{"formula": "Cu3GeSe3S", "sg": "Cm", "xc": "r2SCAN", "formation energy [eV/atom]": -0.34}